First-principles data

compound & case & functional & remark & log10 k (s⁻¹) for barrier crossing from the adsorbed state, 800 °C & log10 k (s⁻¹) for barrier crossing from the adsorbed state, 1000 °C \\
\hline
H-covered Si(110) & reaction GeCl2(g) + H* → GeHCl2* (insertion in a surface bond) at a surface Si atom, 1.25 nm² cell & transition-state theory on r2SCAN+rVV10 & not checked against measurements & 6.6 & 7.5 \\